First-principles data

According to DFT-r2SCAN, the (301) surface of Co8Si (I4/mmm) has a vacuum work function of 5.01 eV.
According to r²SCAN+U, Ti3SiO8 (C2/c) has a modulus of elasticity in shear of 115 GPa and a Young's modulus (Y) of 299 GPa.
At the r²SCAN+U level, tetragonal V3SiO6 (I4_1/amd) shows a maximum altermagnetic spin splitting of 0.03 eV, a mean altermagnetic spin-splitting energy ⟨ΔE⟩ of 0.003 eV and an E(lowest non-altermagnetic order) − E(lowest altermagnetic order) of 3.4 meV per magnetic atom.
According to r²SCAN+U, monoclinic CoMnF6 (P2/c) has a cell volume per atom of 12.2 Å^3/atom.